1. Hg₄SSeTe₂ (R3m): DFT-PBEsol mass density 7.858 g cm⁻³, mean nearest-neighbour distance 2.673 Å, length of lattice vector a 4.433 Å, unit-cell parameter c 43.53 Å, mean bond length between the Hg site and its 4 nearest neighbours 2.721 Å